Computed values

crystal; symmetry; case; functional; shortest bromine-molybdenum distance [Å]; shortest bromine-nitrogen distance [Å]
molybdenum nitride MoN; No. 62; Br interstitial (Br_i), a further low-energy defect structure, host N dislodged to an off-lattice position by Br taking its site, 6 Mo and 9 N around the Br atom, which lies 0.12 Å from the closest ideal N site; r²SCAN; 2.40; 2.84